DFT results

PBE predicts that TaNbC in P3m1 (P3m1 order with 40% unlike pairs) has an energy of formation of -0.61 eV/atom. MACE-MPA-0 (machine-learned potential) predicts that Ga3AlB2N6 in Cm, no. 8 has an energy of formation of -0.41 eV/atom.